Calculated properties

With DFT-PBEsol, we obtain for the band of the O-H stretch of OH bonded to Si (one mode per cell) at the reacting site after the step Al-O-H* + HfCl4 → Al-O-HfCl3* + HCl (earlier: AlMe3 monomer binds at O-H and loses Me as CH4, then H2O replaces the grafted group's Me with OH, releasing CH4 (twice)) on α-cristobalite SiO2(101) with 4.9 single silanols per nm² (1.6 nm² cell) (remark: the product may have lower forms) an average bond length for the stretching mode of 0.975 Å.
With r2SCAN+rVV10, we obtain for the band of the symmetric N-C stretch of CH3 bonded to N (3 modes per cell) at the reacting site after the step S-H* + Hf(NMe2)4 → S-Hf(NMe2)3* + HNMe2 on 2×1-reconstructed (100) face of germanium with each row consisting of identically oriented SH–Ge–Ge–H dimers (1.3 nm² cell) (remark: the product may have lower forms) an average bond length for the stretching mode of 1.449 Å, a Cartesian interatomic force constant along the bond of 20.3 eV/Å² and a relative contribution of the named vibration to the band of 74 %.
With r2SCAN+rVV10, we obtain for the band of the C-C stretch of CH bonded to two C and Co (mixed with the bend of CH bonded to two C and Co; the higher in wavenumber of 2 such; 2 modes per cell) at the reacting site after the step CoCp(CO)2 → Co(C5H5)(CO)* + CO* on bare Ir(111) surface (1.0 nm² cell) (remark: the product may have lower forms) an average bond length for the stretching mode of 1.425 Å, a Cartesian interatomic force constant along the bond of 27.9 eV/Å² and a relative contribution of the named vibration to the band of 78 %.
Calculations on the band of the Hf-N stretch of N bonded to two C and Hf (mixed with the rock of CH3 bonded to C; skeletal bend at N bonded to two C and Hf; one mode per cell) at the reacting site after the step Si-H* + Hf(NEt2)4 → Si-Hf(NEt2)3* + HNEt2 on Si(100)-(2×1), with one H on each dimer atom (1.2 nm² cell) with r2SCAN+rVV10 (remark: the product may have lower forms) yield an average bond length for the stretching mode of 2.010 Å, a Cartesian interatomic force constant along the bond of 19.4 eV/Å² and a relative contribution of the named vibration to the band of 27 %.
With rev-vdW-DF2, we obtain for the band of the antisymmetric N-H stretch of weakly hydrogen-bonded NH2 bonded to Ga (one mode per cell) at the reacting site after the step N-H* + HfCl4 → N-HfCl3* + HCl on GaN(10-10) fully covered with Ga–NH2 and N–H groups (one adsorbate per top-layer Ga or N) (1.0 nm² cell) (remark: the product may have lower forms) an average bond length for the stretching mode of 1.025 Å.
Calculations on the band of the C-C stretch of CH3 bonded to C (mixed with the skeletal bend at C bonded to two C and O; the 3rd highest in wavenumber of 3 such; 2 modes per cell) at the reacting site after the step Cu(acac)2 → Cu(acac)* + acac* on bare Ru(0001) surface (1.0 nm² cell) with r2SCAN+rVV10 (remark: the product may have lower forms) yield an average bond length for the stretching mode of 1.505 Å, a Cartesian interatomic force constant along the bond of 17.7 eV/Å² and a relative contribution of the named vibration to the band of 35 %.
With r2SCAN+rVV10, we obtain for the band of the Si-H stretch of SiH bonded to three Ge (one mode per cell) at the reacting site before the step H* + H* → H2(g) (at neighbouring atoms of two dimers in one row (Si-H and Si-H)) on otherwise clean Si0.25Ge0.75(001)-2×1 (2.5 nm² cell) an average bond length for the stretching mode of 1.495 Å and a Cartesian interatomic force constant along the bond of 15.9 eV/Å².
Calculations on the band of the antisymmetric Hf-Cl stretch of Cl bonded to Hf (mixed with the antisymmetric In-O stretch of OH bonded to three In; the lower in wavenumber of 2 such; one mode per cell) at the reacting site after the step O-H* + HfCl4 → O-HfCl3* + HCl on hydroxylated (111) surface of bixbyite In2O3 with a bridging OH density of 3.4 nm⁻² (1.8 nm² cell) with DFT-PBEsol (remark: the product may have lower forms) yield an average bond length for the stretching mode of 2.429 Å.
Calculations on the band of the antisymmetric C-H stretch of CH3 bonded to three Mo (the lower in wavenumber of 2 such; one mode per cell) at the reacting site before the step Me* + H* → CH4 (earlier: CH4 dissociates at a bond to H) on bare Mo(110) surface (1.1 nm² cell) with rev-vdW-DF2 yield an average bond length for the stretching mode of 1.128 Å.
With r2SCAN+rVV10, we obtain for the band of the symmetric Ru-C stretch of CH bonded to two C and Ru (one mode per cell) at the reacting site after the step O-H* + Ru(EtCp)2 → O-Ru(EtCp)* + EtCpH on hydroxylated α-Al2O3(0001) surface with 15.3 bridging OH groups per nm² (1.4 nm² cell) (remark: the product may have lower forms) an average bond length for the stretching mode of 2.107 Å and a Cartesian interatomic force constant along the bond of 8.9 eV/Å².
Calculations on the band of the antisymmetric C-H stretch of CH3 bonded to N (2 modes per cell) at the reacting site after the step SiMe3(NMe2) → SiMe3* + NMe2* on bare Cu(100) surface (1.0 nm² cell) with DFT-PBEsol (remark: the product may have lower forms) yield an average bond length for the stretching mode of 1.111 Å.
With rev-vdW-DF2, we obtain for the band of the Al-F stretch of F bonded to two Al (one mode per cell) at the reacting site after the step MoF6 → MoF5* + F* on bare Al(111) (1.1 nm² cell) (remark: the product may have lower forms) an average bond length for the stretching mode of 1.849 Å.
Calculations on the band of the Si-O stretch of O bonded to Hf and Si (mixed with the symmetric N-C stretch of CH3 bonded to N; Hf-O stretch of O bonded to Hf and Si; one mode per cell) at the reacting site after the step O-H* + Hf(NMe2)4 → O-Hf(NMe2)3* + HNMe2 on Si0.5Ge0.5(100) with each dimer bearing OH at its Si end and H at its Ge end, on alternating sides from dimer to dimer along the row (1.2 nm² cell) with rev-vdW-DF2 (remark: one random arrangement of the alloy; the product may have lower forms) yield an average bond length for the stretching mode of 1.632 Å.
Calculations on the band of the antisymmetric C-H stretch of CH3 bonded to N (3 modes per cell) at the reacting site after the step SiMe3(NMe2) → SiMe3* + NMe2* on W(110) covered by half a monolayer of O in 3-fold hollow sites with (2×1) periodicity (1.1 nm² cell) with rev-vdW-DF2 (remark: the product may have lower forms) yield an average bond length for the stretching mode of 1.104 Å.
Calculations on the band of the symmetric C-H stretch of CH3 bonded to N (2 modes per cell) at the reacting site after the step N-Hf(NH2)(NMe2)2* + NH3 → N-Hf(NH2)2(NMe2)* + HNMe2 (earlier: Hf(NMe2)4 binds at N-H and loses NMe2 as HNMe2, then NH3 replaces the grafted group's NMe2 with NH2, releasing HNMe2) on β-Si3N4(0001) with NH2 and NH coverages of 6.0 and 6.0 nm⁻² (1.5 nm² cell) with DFT-PBEsol (remark: another conformer than in r2SCAN+rVV10; the product may have lower forms) yield an average bond length for the stretching mode of 1.114 Å.
With rev-vdW-DF2, we obtain for the band of the Mo-C stretch of C bonded to Mo and O (the higher in wavenumber of 2 such; one mode per cell) at the reacting site after the step Mo(CO)6 → Mo(CO)5* + CO on hydroxylated monoclinic HfO2(-111), with 2.3 terminal OH and 2.3 bridging OH per nm² (1.3 nm² cell) (remark: the product may have lower forms) an average bond length for the stretching mode of 1.981 Å.
Calculations on the band of the O-H stretch of hydrogen-bonded OH bonded to two Zr (the higher in wavenumber of 2 such; 2 modes per cell) at the reacting site after the step O-H* + SiMe3(NMe2) → O-SiMe3* + HNMe2 on hydroxylated monoclinic ZrO2(001), with 7.5 bridging OH per nm² (1.1 nm² cell) with rev-vdW-DF2 (remark: the product may have lower forms) yield an average bond length for the stretching mode of 0.994 Å.
With DFT-PBEsol, we obtain for the band of the O-H stretch of OH bonded to Ga (the higher in wavenumber of 2 such; one mode per cell) at the reacting site after the step O-H* + SiMe3(NMe2) → O-SiMe3* + HNMe2 on GaAs(110), with one OH on each top Ga and one H on each top As (1.4 nm² cell) (remark: the product may have lower forms) an average bond length for the stretching mode of 0.973 Å.
With r2SCAN+rVV10, we obtain for the band of the O-H stretch of OH bonded to In and Zr (mixed with the O-H stretch of OH bonded to Ga; one mode per cell) at the reacting site after the step O-ZrCl3* + H2O → O-ZrCl2(OH)* + HCl (earlier: ZrCl4 binds at O-H and loses Cl as HCl) on InGaZnO4 (amorphous, surface OH: 6.9 nm⁻²) (1.2 nm² cell) (remark: one small patch, and a learned potential made the glass; other bonds also changed, which the equation doesn't show; the product may have lower forms) an average bond length for the stretching mode of 0.962 Å and a Cartesian interatomic force constant along the bond of 49.8 eV/Å².